Q: What does r2SCAN ΔSCF give for a Ga atom (with a share of the trapped electrons; neighbours O at 1.86, 1.89 and 1.96 Å; nearest metal In at 2.74 Å; 2.82 Å from the defect) at interstitial H (charge -1; as a hydroxyl; nearest metals Ga at 2.5 Å, Ga at 2.7 Å, In at 2.7 Å, Zn at 2.7 Å and Ga at 2.8 Å) in a-InGaZnO4 (remark: not checked against measurements; a learned potential made the glass; it may ionize in a larger cell; metals trap two of the electrons, and in HSE06 such forms are almost never as stable as charge +1; includes a lasting rearrangement of the glass; without the cell's charged background, about 0.2 eV higher per unit of positive charge)?
A: The core-level Ga 2p binding-energy shift (relative to its element's mean in the defect-free film) is -0.68 eV.